DFT results

When silicon-doped ZrO2 in the polar Pca2_1 phase, Si on 6.25% of cation sites ((001) film, equibiaxial strain -3%, one SQS realization, cell contents Zr30Si2O64) is calculated with r2SCAN+rVV10, the mean Bader charge on Si atoms is 3.29 e, the mean Bader charge on Zr atoms is 2.68 e and the mean Bader charge on O atoms is -1.36 e.
We ran r2SCAN+rVV10 on silicon-doped HfO2, monoclinic P21/c polymorph, 6.25% cation-site doping (in-plane cell vectors of the polar phase's (111) plane scaled by +1% biaxial strain, own orientation of lowest energy, one special quasi-random Hf30Si2O64 cell) (remark: the monoclinic phase is strongly distorted) and found that its mean Bader charge on Si atoms is 3.31 e, its mean Bader charge on Hf atoms is 2.73 e and its mean Bader charge on O atoms is -1.38 e.